First-principles data

SiClCH3 adsorption on Si-terminated MnP-type RhSi(011), axes ordered b < a < c
functional: rev-vdW-DF2
remark: some starts fell apart, so it may be short-lived
d$_{min}$(Si–Rh), adsorbate Si to surface Rh: 2.34 Å
d_C–H of the adsorbed species: 1.10 Å
d_C–Si of the adsorbed species: 1.88 Å
d_Si–Cl of the adsorbed species: 2.12 Å

Ti(NMe2)4 adsorbed on a free sheet of graphene, coverage 0.77 per nm², intact
functional: r²SCAN+rVV10
net charge of the adsorbed species by Bader partitioning: 0.01 e
Δφ upon adsorption: -0.09 eV

5-monolayer-thick MoS$_2$ film stacked AbA/BcB/AbA/BcB/AbA, sites lettered from the bottom, anions in capitals
functional: rev-vdW-DF2
remark: not checked against measurements
VBM energy with the top-side vacuum level set to zero: -5.489 eV
E$_{CBM}$ − E$_{vac}$ (top side): -4.540 eV

InGaZnO4 (P2/m), Ga on Zn's site next to interstitial O, Ga and Zn ordered in rows, charge -1, on the O site with 2 Ga at 1.89 to 1.90 Å and 2 Zn at 1.99 to 2.34 Å, atom: Ga with 6 O at 1.82 to 2.30 Å, part of the defect
functional: r²SCAN ΔSCF
remark: such values missed their lab check, which had only other elements
E$_B$(Ga 2p) − E$_B$(Ga 2p, perfect crystal): -1.11 eV
initial-state contribution to the Ga 2p core-level shift relative to the perfect crystal: -1.15 eV
screening contribution to the Ga 2p binding-energy shift with respect to the pristine crystal: 0.04 eV

TiSi$_2$ (Fddd, orthorhombic), free-standing 0.43 nm thick (001) film, with a the shortest axis and c the longest, 2 atomic layers, 300 K, current along [1-10]
functional: DFT-r2SCAN
remark: not checked against measurements
width-normalised Sharvin conductance G$_{Sh}$/W: 4.56 G₀/nm
ballistic conductance per unit cross-sectional area: 0.830 ×10¹⁵ S/m²
ballistic conductance per unit area normalised by its bulk value: 1.33
electrical conductivity normalized to the bulk value for the same constant relaxation time: 0.903

bare Ru(0001) vs. methylated amorphous SiO$_2$ standing in for SiOCH, σ(Si-CH$_3$) = 2.8 nm⁻², σ(OH) = 1.4 nm⁻², initial uptake of dicarbonyl(cyclopentadienyl)(ethyl)ruthenium after the inhibitor bis(dimethylamino)dimethylsilane (100 Pa; a layer with a one-molecule gap in each cell wherever it stays, which leaves SiOCH with none), precursor at 10 Pa
functional: transition-state theory on optB88-vdW//r²SCAN+rVV10 (no better than guessing on published processes)
remark: r2SCAN+rVV10 missed its lab check on sticking probabilities; first steps on ideal surfaces, not a film's selectivity; one patch of a glass that a learned potential made; the slab may have a lower form; this approach missed its lab check on selectivity; uptake on Ru(0001) may be too high
log10 uptake rate on Ru(0001) minus log10 uptake rate on SiOCH at 150 °C: 11.5
log10 uptake rate on Ru(0001) minus log10 uptake rate on SiOCH at 250 °C: 9.4
log10 uptake rate on Ru(0001) minus log10 uptake rate on SiOCH at 350 °C: 8.1

Fe + Os system (two neutral atoms in free space), lowest electronic state found, head-on collision, by centre-of-mass energy
functional: scalar-relativistic MP2
remark: not checked against measurements; lacks spin-orbit coupling, which matters here; far from CCSD(T), as second order isn't enough
turning-point distance for a collision energy of 30 eV: 1.257 Å

α-cristobalite SiO$_2$(101) surface with 4.9 single silanol groups per nm², C atom (in a molecule with no bond to the surface; bonded to H and 2 C; one of 5 alike) of intact adsorbed SiPh(OMe)3, coverage 0.61 per nm²
functional: HSE06 ΔSCF on r²SCAN+rVV10 geometries
remark: not checked against measurements
core-level C 1s binding-energy shift (relative to C bonded to H and 2 C in gaseous SiPh(OMe)3, 1.39 and 1.39 Å from its heavy neighbours): 0.78 eV

IrH(PF$_3$)$_2$ adsorbate on IrSi(011) with Si termination, indexed with axes b < a < c
functional: rev-vdW-DF2
d$_{min}$(Ir–Si), adsorbate Ir to surface Si: 2.34 Å
shortest bond from adsorbate Ir to surface Ir: 2.79 Å
d$_{min}$(H–Si), adsorbate H to surface Si: 1.73 Å
d_Ir–P of the adsorbed species: 2.19 Å
maximum F-P bond length within the adsorbate: 1.58 Å
d_Ir–H of the adsorbed species: 1.77 Å

C$_2$H$_2$(ads) → CHC(ads) + H(ads) on Si-terminated Mo$_3$Si(110)
functional: RPBE//rev-vdW-DF2
remark: not checked against measurements
reaction energy with each species adsorbed separately: 0.75 eV

clean ruthenium (0001) surface, reaction C5HF6O2* + H2O → Hhfac + OH* at a full inhibitor layer of hexafluoroacetylacetone (enol) (bound by Hhfac → C5HO2F6* + ½ H2; 2.5 per nm²), 1.57 nm² cell
functional: r²SCAN+rVV10
d$_{TS}$(H–O) of the bond formed in the reaction: 0.98 Å
d$_{TS}$(O–H) of the bond cleaved in the reaction: 1.79 Å
O-Ru interatomic distance at the TS geometry (min. of 3 bonds broken in the reaction): 2.01 Å
longest of the 3 scissile O–Ru bond lengths in the TS geometry: 3.08 Å
C-Ru interatomic distance at the TS geometry (min. of 3 bonds broken in the reaction): 2.16 Å
longest of the 3 scissile C–Ru bond lengths in the TS geometry: 2.35 Å

[VO$_2$(C$_6$H$_5$O$_2$)(OH)]⁻(aq), tetrahedral, singlet, ligand bound by 1 phenolic O, protonated at phenolic O; ligand, in any protonation state: catecholate
functional: B3LYP-D4/C-PCM with 12 explicit outer waters
mean bond length from V to the ligand's phenolic O: 1.814 Å
mean V–O(oxido) bond length: 1.638 Å
⟨r(V–O$_{OH}$)⟩: 1.803 Å
n$_{HB}$ donated to outer-shell waters: 2
hydrogen-bond number N$_{HB}$ (donor: outer waters, acceptor: solute): 5